Simulation summary

Hf$_{2}$Ta$_{2}$Se$_{2}$TeS$_{5}$ (Cm); DFT-HSE06 (remark: doubtful: it includes the strain energy of another functional's geometry); enthalpy of mixing ΔH$_{mix}$ from the Pm end members HfTaSeTe$_{3}$ and HfTaSeS$_{3}$: 11.33 meV atom⁻¹